Computed values

B2 ruthenium monosilicide by r2SCAN, from the Fermi surface => mean free-carrier plasma frequency ωpl 5.69 eV
rhombohedral C₁₆Ge₆Sb₂Ta₉Ti₁₁ [R-3m, no. 166] by GGA-PBEsol => calculated energy band gap 0.00 eV
MnCoGe [Pnma], (101) surface, slab: large by RPBE => C adsorption energy (RPBE) 1.92 eV, O adsorption energy (RPBE) -0.27 eV, ΔE_C* − ΔE_O* (RPBE) 2.18 eV
Ca2MnGaO5 [Ima2] by r²SCAN (remark: the magnetic order is undecided) => net magnetization 0.44 μB per atom
O1-NiO2 [P-3m1] by r2SCAN+U => calculated energy band gap 1.69 eV
tetragonal Cu₂O₄Sr [P4/mnc, no. 128] by r2SCAN+U => area-weighted mean surface energy from the Wulff construction 0.58 J/m^2, percentage of total facet area from the dominant form in the equilibrium morphology 79 %, flatness of the crystal's equilibrium form 1, elongation of the equilibrium crystal habit 2.5, Wulff shape sphericity Ψ 0.78, nanoparticle formation energy (size 5 nm) -1.282 eV per atom
orthorhombic Al₂Si₄Ti₃ (133) [Amm2, no. 38], slab: large by RPBE => H adsorption energy (RPBE) -0.59 eV
cubic SrTe₅Zn₄ [P2₁3, no. 198] by r2SCAN+rVV10 => net magnetization 0.00 μB per atom
hexagonal MgN₂W [P-6m2, no. 187] by r²SCAN => shear modulus of elasticity 207 GPa, E 497 GPa
rhombohedral AuCo₂Ge₄ [R-3m, no. 166] by r²SCAN => formation enthalpy -0.01 eV per atom
hexagonal CoRh₂ [P-62m, no. 189], Hᵢ center by r²SCAN => H-induced change in net cell magnetic moment (one atom added) -0.01 Bohr magnetons, total moment difference M_tot(host) − M_tot(host + one H atom) 0.01 Bohr magnetons
monoclinic Ac₂MgTe₆Zr (10-1) [P2₁/c, no. 14] by r2SCAN+rVV10 => E_vac − E_VBM 4.82 eV